{"formula": "Ba2MnO8W", "sg": "I-4", "xc": "DFT-r2SCAN", "calculated density [g/cm^3]": 5.43, "formation energy with respect to competing phases [meV per atom]": 29, "cohesive energy (E_coh) [eV per atom]": 5.68}
{"formula": "CsScSe2", "sg": "P63/mmc", "xc": "r2SCAN+rVV10", "calculated density [g/cm^3]": 4.85, "formation energy with respect to competing phases [meV per atom]": -30, "cohesive energy (E_coh) [eV per atom]": 4.46}
{"formula": "AlGa2Ni3", "sg": "P-6m2", "xc": "DFT-r2SCAN", "calculated density [g/cm^3]": 6.85, "formation energy with respect to competing phases [meV per atom]": 54, "cohesive energy (E_coh) [eV per atom]": 4.31, "density of states at the Fermi energy [per eV per atom]": 0.36}
{"formula": "Al5As3S3", "sg": "I212121", "xc": "r2SCAN+rVV10", "calculated density [g/cm^3]": 3.08, "formation energy with respect to competing phases [meV per atom]": 47, "cohesive energy (E_coh) [eV per atom]": 4.23}
{"formula": "AgS2Sc", "sg": "I-42d", "xc": "DFT-r2SCAN", "calculated density [g/cm^3]": 3.72, "formation energy with respect to competing phases [meV per atom]": 135, "cohesive energy (E_coh) [eV per atom]": 4.48}
{"formula": "ScZr3C2", "sg": "P-3m1", "xc": "DFT-r2SCAN", "calculated density [g/cm^3]": 5.45, "formation energy with respect to competing phases [meV per atom]": 36, "cohesive energy (E_coh) [eV per atom]": 6.76, "density of states at the Fermi energy [per eV per atom]": 0.36}
{"formula": "N4NaTaZr2", "sg": "R-3m", "xc": "DFT-r2SCAN", "calculated density [g/cm^3]": 7.51, "formation energy with respect to competing phases [meV per atom]": 96, "cohesive energy (E_coh) [eV per atom]": 6.39, "density of states at the Fermi energy [per eV per atom]": 0.14}
{"formula": "Ir8KNaSi8Sr3", "sg": "I4mm", "xc": "r2SCAN+rVV10", "calculated density [g/cm^3]": 8.86, "formation energy with respect to competing phases [meV per atom]": 54, "cohesive energy (E_coh) [eV per atom]": 5.88, "density of states at the Fermi energy [per eV per atom]": 0.33}
{"formula": "Zr6Ni16Ge7", "sg": "Fm-3m", "xc": "DFT-r2SCAN", "calculated density [g/cm^3]": 8.56, "formation energy with respect to competing phases [meV per atom]": -28, "cohesive energy (E_coh) [eV per atom]": 5.27, "density of states at the Fermi energy [per eV per atom]": 0.58}
{"formula": "B8IIr6Pt2", "sg": "C2/m", "xc": "DFT-r2SCAN", "calculated density [g/cm^3]": 11.02, "formation energy with respect to competing phases [meV per atom]": 54, "cohesive energy (E_coh) [eV per atom]": 6.36, "density of states at the Fermi energy [per eV per atom]": 0.18}
{"formula": "BaEuO2", "sg": "R-3m", "xc": "DFT-r2SCAN", "calculated density [g/cm^3]": 7.29, "formation energy with respect to competing phases [meV per atom]": 22, "cohesive energy (E_coh) [eV per atom]": 5.35, "density of states at the Fermi energy [per eV per atom]": 0.77}
{"formula": "AuO32Ti15", "sg": "P-1", "xc": "DFT-r2SCAN", "calculated density [g/cm^3]": 4.69, "formation energy with respect to competing phases [meV per atom]": 44, "cohesive energy (E_coh) [eV per atom]": 6.51}
{"formula": "MoS4W", "sg": "Amm2", "xc": "rev-vdW-DF2", "calculated density [g/cm^3]": 6.28, "formation energy with respect to competing phases [meV per atom]": -2}
{"formula": "GaGdIn6Se20", "sg": "P2_1", "xc": "DFT-r2SCAN", "calculated density [g/cm^3]": 4.88, "formation energy with respect to competing phases [meV per atom]": 68, "cohesive energy (E_coh) [eV per atom]": 3.13}
{"formula": "SrZr3Sb4", "sg": "Fmmm", "xc": "DFT-r2SCAN", "calculated density [g/cm^3]": 6.52, "formation energy with respect to competing phases [meV per atom]": 75, "cohesive energy (E_coh) [eV per atom]": 4.47, "density of states at the Fermi energy [per eV per atom]": 0.33}
{"formula": "Au2BiLa4Y", "sg": "I4/mcm", "xc": "r2SCAN+rVV10", "calculated density [g/cm^3]": 8.60, "formation energy with respect to competing phases [meV per atom]": 19, "cohesive energy (E_coh) [eV per atom]": 4.72, "density of states at the Fermi energy [per eV per atom]": 0.61}
{"formula": "Sr2Sc2GeO3", "sg": "P4/nmm", "xc": "DFT-r2SCAN", "calculated density [g/cm^3]": 4.42, "formation energy with respect to competing phases [meV per atom]": 166, "cohesive energy (E_coh) [eV per atom]": 5.51, "density of states at the Fermi energy [per eV per atom]": 0.20}
{"formula": "wurtzite ZnTe", "sg": "P63mc", "xc": "DFT-r2SCAN", "calculated density [g/cm^3]": 5.60, "formation energy with respect to competing phases [meV per atom]": 6, "cohesive energy (E_coh) [eV per atom]": 2.43, "experiment": "ZnTe (F-43m): density = 5.51 g/cm³ (300 K), cohesive energy = 2.28 eV per atom (printed per chemical bond, four bonds per atom pair)"}
{"formula": "MgHf3C2N2", "sg": "R-3m", "xc": "DFT-r2SCAN", "calculated density [g/cm^3]": 10.69, "formation energy with respect to competing phases [meV per atom]": 42, "cohesive energy (E_coh) [eV per atom]": 7.08, "density of states at the Fermi energy [per eV per atom]": 0.09}
{"formula": "As5BiO30Ta6", "sg": "P1", "xc": "r2SCAN+rVV10", "calculated density [g/cm^3]": 6.93, "formation energy with respect to competing phases [meV per atom]": 74, "cohesive energy (E_coh) [eV per atom]": 5.82}
{"formula": "O4PoTe", "sg": "Ima2", "xc": "r2SCAN+rVV10", "calculated density [g/cm^3]": 6.93, "formation energy with respect to competing phases [meV per atom]": 14, "cohesive energy (E_coh) [eV per atom]": 3.85}
{"formula": "O8V3Zn", "sg": "Ima2", "xc": "r2SCAN+U", "calculated density [g/cm^3]": 3.88, "formation energy with respect to competing phases [meV per atom]": 9}
{"formula": "NaBeB3O6", "sg": "C2221", "xc": "DFT-r2SCAN", "calculated density [g/cm^3]": 2.20, "cohesive energy (E_coh) [eV per atom]": 6.24}
{"formula": "Ca2LiOs3", "sg": "P6_3/mmc", "xc": "DFT-r2SCAN", "calculated density [g/cm^3]": 10.13, "cohesive energy (E_coh) [eV per atom]": 4.97, "density of states at the Fermi energy [per eV per atom]": 0.356}